Calculated properties

r2SCAN on r2SCAN+rVV10 geometries run on hydrogenated silicon nitride glass (SiN:H, H atomic fraction 20%) represented by Si44N62H26, reaction Si-H + H2O → Si-OH + H2 of one molecule with one Si-H bond, for one representative 1.48 Å bond, attacked Si with Si–H 1.48 Å and Si–N 1.73, 1.74 and 1.81 Å, leaving H bonded to 1 Si (remark: the same calculation in r2SCAN+rVV10 missed its lab check on reaction energies; the glass is a bond-switching model) finished: reaction energy ΔE (from the isolated molecule and bare glass, byproduct released as gas, negative if favorable) = -0.97 eV
RPBE//rev-vdW-DF2 run on CCCHCHCCHO* + O* -> CCCHCHCCO* + OH* on Mo (111) (remark: not checked against measurements) finished: ΔE of reaction with adsorbates at infinite separation = -0.14 eV
RPBE//r2SCAN+rVV10 run on (100) silicon with a 2×1 dimer reconstruction and every dimer atom singly H-terminated, etch step (*Si)2(*SiH)CH + H(g) → (*Si)2CH2 + *SiH• (H• breaking the C-Si dimer bond, from the C side; C in place of the reacting Si atom), in-plane cell area of 1.18 nm² (remark: not checked against measurements) finished: E_rxn (product minus isolated reactants) = -1.87 eV
rev-vdW-DF2 run on the reaction CoH(PF3)* → CoH* + PF3* on Co(0001) (remark: this method puts whole depositions too far uphill; a ligand is bound by another atom than usual) finished: ΔE of reaction with adsorbates at infinite separation = 0.05 eV
optB88-vdW//rev-vdW-DF2 run on decomposition of adsorbed BOC(CH3)(CHC(CH3)(O)) to adsorbed acetylacetonate and adsorbed atomic boron on the (111) surface of iridium, acac: acetylacetonate (remark: not checked against measurements) finished: ΔE of reaction with adsorbates at infinite separation = 0.97 eV
r2SCAN+rVV10//rev-vdW-DF2 run on Si2H6* + Cl* -> SiH3SiH2* + HCl* step on the Si-terminated NbSi2(10-12) slab (remark: not checked against measurements) finished: ΔE of reaction with adsorbates at infinite separation = 0.66 eV
optB88-vdW//rev-vdW-DF2 run on the reaction Si2H6* → 2 SiH3* on Si-terminated NiSi2(111) (remark: not checked against measurements) finished: ΔE of reaction with adsorbates at infinite separation = -1.03 eV
r2SCAN+rVV10//rev-vdW-DF2 run on bond cleavage in Ta(NH2)F4* yielding Ta(NH2)F3* + F* on ε-TaN(10-11) terminated by N atoms (remark: this method puts whole depositions too far uphill) finished: ΔE of reaction with adsorbates at infinite separation = -1.02 eV
r2SCAN+rVV10 run on pristine TiN(100), reaction SiH2I2 → SiH2I* + I* at a full inhibitor layer of aniline (bound by aniline → C6H6N* + ½ H2; 4.5 per nm²), less one molecule per cell,, supercell area of 1.78 nm² (remark: not checked against measurements) finished: ΔE, separated reactants → adsorbed products = -0.72 eV
RPBE//rev-vdW-DF2 run on elementary step acac* → CH3CCHC(CH3)O* + O* on Al3Sc(111) terminated by both Al and Sc, acac: acetylacetonate (remark: not checked against measurements) finished: ΔE of reaction with adsorbates at infinite separation = -1.32 eV
r2SCAN+rVV10 run on bare tungsten(110), reaction Hf(NMe2)4 → C8H23HfN4* + H* (by C-H scission; Hf(NMe2)4 = tetrakis(dimethylamido)hafnium) at a full inhibitor layer of hexamethyldisilazane (bound by SiMe3(NHSiMe3) → Si2C6H18N* + ½ H2; 2.0 per nm²), supercell area of 1.48 nm² (remark: not checked against measurements; a product has no bond to the surface, and might desorb; the inhibitors move aside, over an unknown barrier) finished: ΔE, separated reactants → adsorbed products = 0.16 eV
optB88-vdW//rev-vdW-DF2 run on elementary step Al(N(CH3)2)2Cl* → Al(N(CH3)2)2* + Cl* on the Al termination of θ-CuAl2(001) (remark: this method puts whole depositions too far uphill) finished: ΔE of reaction with adsorbates at infinite separation = 0.42 eV
rev-vdW-DF2 run on CCCC* → 2 C2* on the Si-terminated IrSi(011) surface (b < a < c) (remark: not checked against measurements) finished: ΔE of reaction with adsorbates at infinite separation = 0.43 eV
RPBE//rev-vdW-DF2 run on reaction Ni(iPr-amd)2* → Ni(CH3CH(CH3)NC(CH3)NC(CH3)CH3)(iPr-amd)* + H* on Al/Ni-terminated NiAl(110), iPr-amd: N,N'-diisopropylacetamidinate (remark: this method puts whole depositions too far uphill) finished: ΔE of reaction with adsorbates at infinite separation = 0.10 eV
optB88-vdW//r2SCAN+rVV10 run on bare ruthenium(0001), reaction Al(iBu)3 → AlC4H9* + C4H9* + C4H9* (in which further bonds part too; Al(iBu)3 = triisobutylaluminium), supercell area of 1.57 nm² (remark: not checked against measurements; other bonds change too) finished: reaction energy from the separated reactants to the adsorbed products, with the surface annealed = -3.23 eV
r2SCAN+rVV10 run on amorphous SiO2 with one OH group to six Si (modelled as Si36O75H6), reaction Si-O + NH3 → Si-NH2 + H-O of one molecule with one Si-O bond, mean over 3 typical bonds (remark: this method missed its lab check on reaction energies; the glass is a bond-switching model) finished: ΔrE relative to the infinitely separated molecule and glass, negative if exoergic = 0.91 eV
optB88-vdW//r2SCAN+rVV10 run on OH-terminated amorphous Al2O3 (7.2 OH nm⁻²), reaction OH* + PhCOOH → C7H5O2* + H2O (PhCOOH = benzoic acid), supercell area of 1.11 nm² (remark: not checked against measurements; one patch of a glass that a learned potential made; other bonds change too; the slab has a lower form) finished: net reaction energy with reactants and products at infinite separation = -0.83 eV, desorption energy of the gaseous by-product = 0.43 eV
HSE06-D3(BJ)//r2SCAN+rVV10 run on non-crystalline SiO2 with free OH at an areal density of 1.4 nm⁻², etch step (*O)3Si(OH) + HF(g) + HF(g) → (*O)2SiF(OH) + *OH + HF(g) (HF breaking the Si-O back bond, with a second HF as the proton's relay), Si site with initial Si-O bond lengths of 1.62, 1.64, 1.64 and 1.66 Å, cleavage of the 1.66 Å bond, 1.45 nm² surface cell (remark: not checked against measurements; one patch of a glass that a learned potential made; one site of one small amorphous model; other bonds change too; the surface is metastable, as it has a lower form) finished: reaction energy ΔEr (free reactants → free products) = -2.13 eV, energy of reaction from infinitely separated reactants to surface-bound products prior to desorption = -2.68 eV, desorption energy of the gas-phase product = 0.54 eV
RPBE//rev-vdW-DF2 run on splitting of surface-bound NH into adsorbed hydrogen and nitrogen atoms on Al-terminated RuAl(100) (remark: not checked against measurements) finished: ΔE of reaction with adsorbates at infinite separation = 0.20 eV
r2SCAN+rVV10 run on Al(111) with a terrace Br density of 3.6 per nm², etch step *AlBr2 + *Br → AlBr3(g) (the Al is an adatom, and takes Br from the terrace), cell area 1.10 nm² (remark: not checked against measurements) finished: reaction energy to the separated products = 1.07 eV, reaction energy to the adsorbed products, before desorption = -0.34 eV, product desorption energy = 1.41 eV
optB88-vdW//rev-vdW-DF2 run on H transfer from adsorbed SiH2Cl to the Ni/Si-terminated NiSi(010) surface (unit cell with b < a < c) to give SiHCl* and H* (remark: not checked against measurements) finished: ΔE of reaction with adsorbates at infinite separation = -0.63 eV
rev-vdW-DF2 run on AlFI(a) → AlI(a) + F(a) on CoAl(110)-Al/Co (remark: this method puts whole depositions too far uphill; a bond is so stretched that an adsorbate may be little more than its pieces) finished: ΔE of reaction with adsorbates at infinite separation = 1.36 eV
RPBE//rev-vdW-DF2 run on BH3* + Cl* -> BH2* + HCl* on Rh (111) (remark: not checked against measurements) finished: ΔE of reaction with adsorbates at infinite separation = 1.12 eV
PBE0-D3(BJ) on r2SCAN+rVV10 geometries run on borophosphosilicate glass with three B and two P to 14 Si (modelled as Si28B6P4O75), reaction P-O + HF → P-F + H-O of one molecule with one P-O bond, at one 1.57 Å bond picked for a low transition state and for a low product, with the attacked P bonded to 4 O, and the leaving O to 1 P and 1 Si at an angle of 151° to the bond (remark: the same calculation in r2SCAN+rVV10 missed its lab check on reaction energies; the glass is a bond-switching model) finished: ΔrE relative to the infinitely separated molecule and glass, negative if exoergic = -0.59 eV
rev-vdW-DF2 run on the reaction CH3C* + O* → CH2C* + OH* on Ni(111) (remark: not checked against measurements) finished: ΔE of reaction with adsorbates at infinite separation = 0.46 eV
optB88-vdW//rev-vdW-DF2 run on the reaction CH3CHCH2* → CH3CHCH* + H* on Si-terminated tetragonal WSi2(112) (remark: not checked against measurements) finished: ΔE of reaction with adsorbates at infinite separation = -0.03 eV
RPBE//rev-vdW-DF2 run on reaction Co(tmeda)Cl2* → CoCl2* + tmeda* on Co/Si-terminated CoSi(100), tmeda: tetramethylethylenediamine (remark: this method puts whole depositions too far uphill) finished: ΔE of reaction with adsorbates at infinite separation = -0.18 eV
HSE06-D3(BJ)//r2SCAN+rVV10 with a ωB97M-V cluster correction run on (0001)-oriented beta-Si3N4 with surface concentrations of 6.0 NH2/nm2 and 6.0 NH/nm2, reaction N-SiH2I* + NH2 → N-SiH2(NH2)* + I (ligand's substitution by a radical; following N-H* + SiH2I2 → N-SiH2I* + HI; the grafted Si is bonded to one NH of the surface), simulation cell of area 1.50 nm² (remark: not checked against measurements; its electronic state is in doubt) finished: net energy change for adsorption plus surface reaction, starting from separated reactants and excluding product desorption = -1.44 eV, desorption energy of the gas-phase product = 0.34 eV
rev-vdW-DF2 run on H loss from adsorbed Mo(NH2)I3 to give Mo(NH)I3* and H* on β-Mo2N(001) with Mo/N termination (remark: this method puts whole depositions too far uphill; the program warned about an electronic state; close to its periodic image, so may depend on the cell's size) finished: ΔE of reaction with adsorbates at infinite separation = 0.20 eV
RPBE//rev-vdW-DF2 run on formation of Al(N(CH3)2)2Cl* and Ir(CO)3* from Al(N(CH3)2)2* and IrCl(CO)3* on the Al/Ir termination of IrAl(110) (remark: this method puts whole depositions too far uphill) finished: ΔE of reaction with adsorbates at infinite separation = -1.03 eV
RPBE//rev-vdW-DF2 run on bond scission of adsorbed CH2CH that gives C2H2* and H* on copper (111) (remark: not checked against measurements) finished: ΔE of reaction with adsorbates at infinite separation = 0.15 eV
HSE06-D3(BJ)//r2SCAN+rVV10 with a ωB97M-V cluster correction run on Si0.5Ge0.5(100)-2×1 capped with one F per dimer atom, etch step H(g) → H (on the site's own Si), with the surface's Ge-Si parted (the first reaction of H• near the Si-Ge dimer bond of (*Ge)2(*GeF)SiF), initial Si site coordination: 1 F at 1.59 Å + 3 Ge at 2.38/2.39/2.46 Å, A_cell = 1.22 nm² (remark: not checked against measurements; its electronic state is in doubt; one random arrangement of the alloy) finished: energy change from the separated reactants to the product = -1.33 eV